{"formula": "CHCCHCO adsorbed on the Rh(100) surface", "xc": "detailed balance with unit sticking on rev-vdW-DF2", "remark": "this method missed its lab check on binding energies", "log₁₀ of the desorption rate coefficient in s⁻¹ at 200 °C": -28.6, "log₁₀ of the desorption rate coefficient in s⁻¹ at 300 °C": -20.3, "log₁₀ of the desorption rate coefficient in s⁻¹ at 400 °C": -14.4}